At the r2SCAN+D3(BJ) level, HfVO₄ [No. 13] shows a maximum spin magnetic moment on a single atom of 0.832 μ_B. At the DFT (LDA) level, the point defect Te_Cl (2-fold site) in NbCl₃I [No. 12] (on 1 of 18 sublattice sites) shows a total magnetization of the cell of 0.998 μ_B and a maximum spin magnetic moment on a single atom of 0.330 μ_B. At the DFT-r2SCAN level, the (100) surface of Pd₈SbP₂ [No. 12] (3.5 Å thin film) shows a surface energy σ of 1.37 J m-2. According to HISS+SOC, the (100) surface of PtB [No. 139] (7.6 Å thin film) has a D(E) averaged from about 0.2 eV below to about 0.2 eV above EF of 0.312 states/eV per atom. At the DFT (LDA) level, the (111) surface of L12 TiAl₃ [No. 221] (9.1 Å thin film) shows a vacuum work function of 4.55 eV. At the MACE-MPA-0 (machine-learned potential) level, CoNiCu₂ [No. 166] (remark: without LO-TO splitting) shows a highest Γ-point phonon frequency of 252 cm^-1. According to DFT (LDA), the neutral point defect Pd_Y (8-fold site) in Y₃Ir₂Pd [No. 65] (periodic cell with 24 atoms) has a D(E) averaged from about 0.4 eV below to about 0.4 eV above EF of 0.476 states/eV per atom. At the DFT-r2SCAN level, the (11-20) surface of LaRuCo2 [R3m] (4.1 Å film) shows a total magnetic moment per atom of 1.04 Bohr magnetons per atom. According to DFT-r2SCAN, the (010) surface of V2TaNbO8 [Immm] (9.8 Å film) has a surface energy σ of 1.15 J m-2. According to DFT-PBEsol, the (110) surface of V₅MoFe₄ [No. 123] (4.1 Å thin film) has a vacuum work function of 4.68 eV. According to r2SCAN+D3(BJ)-ATM, the neutral point defect Ti_Pd in Ti₂Pd₂InSb [No. 43] (periodic cell with 24 atoms) (remark: doubtful: the moment doesn't fit the electron count, so bands are partly filled on this k-mesh) has a total magnetization of the cell of 4.337 μ_B and a maximum spin magnetic moment on a single atom of 1.300 μ_B. According to DFT-r2SCAN, the (11-20) surface of Nb4GeC2Sb [P-6m2] (8.2 Å film) has a D(E) averaged from about 0.2 eV below to about 0.2 eV above EF of 0.662 states/eV per atom. According to DFT-r2SCAN, Sr₄PtAg [No. 123] has a lattice parameter a of 5.338 Å and a lattice parameter c of 7.631 Å. According to MS1, the (100) surface of Al₂PAs [No. 31] (9.8 Å thin film) has an electron affinity (EA) of 3.68 eV. At the DFT-HSE06 level, the (110) surface of RhPdZnGa [No. 99] (10.7 Å thin film) (remark: doubtful: it includes the strain energy of another functional's geometry) shows a surface energy σ of 1.37 J m-2. According to DFT-r2SCAN, the point defect Rh_Cu in Cu₂ZnSnSe₄ [No. 121] (on 1 of 8 sublattice sites) (remark: doubtful: the moment doesn't fit the electron count, so bands are partly filled on this k-mesh) has a total magnetization of the cell of 1.037 μ_B and a maximum spin magnetic moment on a single atom of 0.594 μ_B. At the BEEF-vdW level, the (110) surface of L21 NbCo₂Ga (6.2 Å thin film) shows a total magnetic moment per atom of 0.03 Bohr magnetons per atom. According to DFT-PBEsol, the (100) surface of In₂Ga₂AlAs₅ [No. 119] (4.1 Å thin film) has an electron affinity (EA) of 3.85 eV. According to rev-vdW-DF2, Ba₄SrZn₅ [No. 123] (remark: doubtful: it includes the strain energy of another functional's geometry) has an E_f of -0.23 eV/atom. According to DFT-PBEsol, the point defect Au_Ag (next to 6 Ag, 2 Ba and 4 Zn) in BaAg₇Zn₅ [No. 8] (on 1 of 14 sublattice sites) has a D(E) averaged from about 0.4 eV below to about 0.4 eV above EF of 0.370 states/eV per atom. At the MACE-MPA-0 (machine-learned potential) level, the (010) surface of TaFeGe [Pnma] (5.7 Å film) shows a surface energy σ of 2.26 J m-2. At the DFT-HSE06 level, VMo₃ [No. 225] (remark: doubtful: it includes the strain energy of another functional's geometry) shows an E_f of -0.11 eV/atom. At the DFT-r2SCAN level, Sr₂MgBiP [No. 36] shows a directionally averaged hole effective mass (harmonic mean) of 0.333 m_e, a polycrystalline shear modulus in the Voigt-Reuss-Hill approximation of 24.46 GPa, a VRH-averaged elastic modulus E of 60.57 GPa, a ΔE_mix vs. Cmc21 Sr₂MgBi₂ and Cmc21 Sr₂MgP₂ of 13.15 meV atom⁻¹, a ν (Hill average) of 0.238 and a polycrystalline P-wave velocity of 3.906 km/s. According to DFT-r2SCAN, Ru2PtCuAl2 [P4/mmm] has a lattice parameter a of 3.015 Å and a lattice parameter c of 8.827 Å.